| Compound | Symmetry | System | Theory | Remark | Result |
|---|---|---|---|---|---|
| Pt2NCl | P-4m2 | biaxial ε∥ = +0.8%, (001) plane | GGA-PBE | - | energy relative to the unstrained cell 0.738 meV/atom; mean in-plane stress, positive in tension 1.082 GPa |
| zinc-blende indium(III) phosphide | - | biaxial ε∥ = -1.2%, (001) plane | Vashishta (force field) | - | energy relative to the unstrained cell 2.211 meV/atom; mean in-plane stress, positive in tension -1.179 GPa |
| MgTiGeO5 | Amm2 | +4.5% biaxial strain in the (100) plane, other dimensions held | GGA-PBEsol | - | energy relative to the unstrained cell 52.16 meV/atom; mean in-plane stress, positive in tension 14.93 GPa |
| wurtzite gallium(III) nitride | P63mc | +3% biaxial strain in (11-20), no Poisson relaxation | Tersoff (force field) | - | energy relative to the unstrained cell 28.87 meV/atom; mean in-plane stress, positive in tension 12.70 GPa |
| FePI | Pmn21 | -1% uniaxial strain parallel to [010] | MACE-MPA-0 (machine-learned potential) | doubtful: it relaxed to a cell whose proportions differ from the given one's by over 8% | energy relative to the unstrained cell 0.461 meV/atom; uniaxial stress, positive in tension -0.761 GPa |
| Ta2WMo2 | Fmmm | biaxial ε∥ = +3%, (001) plane | PET-OMat-S (machine-learned potential) | - | energy relative to the unstrained cell 28.62 meV/atom; mean in-plane stress, positive in tension 8.853 GPa |
| Ta2WCN2 | Amm2 | -3% uniaxial strain parallel to [010] | PET-OMAD-S (machine-learned potential) | - | energy relative to the unstrained cell 13.09 meV/atom; uniaxial stress, positive in tension -12.39 GPa |
| ordered Hg0.5Zn0.5S0.5Se0.5 | P3m1 | +1.6% biaxial strain in (0001), no Poisson relaxation | LDA | - | energy relative to the unstrained cell 5.061 meV/atom; mean in-plane stress, positive in tension 2.118 GPa |
| ordered Zn2Ge0.5Si0.5O4 | I-4 | -1% uniaxial strain parallel to [110] | r²SCAN | - | energy relative to the unstrained cell 0.404 meV/atom; uniaxial stress, positive in tension -1.111 GPa |
| HfSi5N8 | I-4 | uniaxial [001] strain of +1.6%, laterally clamped | PET-MAD-S 1.6 (machine-learned potential) | - | energy relative to the unstrained cell 2.430 meV/atom; uniaxial stress, positive in tension 4.722 GPa |
| scheelite-type yttrium chromate(V) | - | biaxial ε∥ = -2%, (001) plane | PET-OMat-S (machine-learned potential) | - | energy relative to the unstrained cell 8.134 meV/atom; mean in-plane stress, positive in tension -5.566 GPa |
| ordered Ba0.5Sr0.5TiO3 | P4/mmm | biaxial ε∥ = +0.75%, (001) plane | LDA | - | energy relative to the unstrained cell 1.477 meV/atom; mean in-plane stress, positive in tension 2.919 GPa |
| SrNi2As2 | I4/mmm | biaxial ε∥ = -2.4%, (001) plane | MACE-MPA-0 (machine-learned potential) | - | energy relative to the unstrained cell 5.857 meV/atom; mean in-plane stress, positive in tension -1.895 GPa |
| Cs3AgO | P63/mmc | -2% biaxial strain in the (10-10) plane | GGA-PBEsol | - | energy relative to the unstrained cell 2.488 meV/atom; mean in-plane stress, positive in tension -0.475 GPa |
| ZrSSe | - | sheet, in-plane strain: +2%, biaxial | GGA-PBE | - | energy relative to the unstrained cell 8.488 meV/atom; mean in-plane stress, positive in tension 1.603 N/m |
| ordered Sn0.5Si0.5O2 | P2 | uniaxial [100] strain of +3%, laterally clamped | rigid-ion Morse (force field) | - | energy relative to the unstrained cell 2.913 meV/atom; uniaxial stress, positive in tension 2.090 GPa |